Crystal; Space group; System; Theory; Remark; γ_surf [J/m^2]
hafnium zirconium carbide (HfZrC₂); P4/mmm, No. 123; (001)-oriented surface; r2SCAN meta-GGA; -; 1.8
(102)-oriented As₄BeCdGe₂ surface; I4̄2m, No. 121; -; r²SCAN+rVV10; -; 0.8
ZrTi2; P6/mmm; (20-21) surface; r2SCAN meta-GGA; -; 1.9
copper indium selenide (CuIn₂Se₄); I4̄, No. 82; (102)-oriented surface; r²SCAN+rVV10; -; 0.5
geikielite (MgO₃Ti); R3̄, No. 148; (011̄2)-oriented surface; r²SCAN+U; -; 1.4
(130)-oriented CHf₃Si surface; Cmcm, No. 63; -; r2SCAN meta-GGA; -; 1.9
barium magnesium silicide (Ba₂Mg₃Si₄); C2/m, No. 12; (001)-oriented surface; r2SCAN meta-GGA; -; 0.6
(103)-oriented B₂SiV₅ surface; I4/mcm, No. 140; -; r2SCAN meta-GGA; -; 3.4
(101̄7)-oriented B₂O₆SrZr surface; R3̄, No. 148; -; r²SCAN+rVV10; perhaps lowered by a distortion; 0.9
Hf2Co21B6; Fm-3m; (110) surface; r2SCAN meta-GGA; -; 2.7
Dy-Mg-In compound Dy₃MgIn; Cmcm, No. 63; (151)-oriented surface; r2SCAN meta-GGA; -; 1.0
Cd2SnSiP4; I-4; (211) surface; r2SCAN meta-GGA; -; 0.8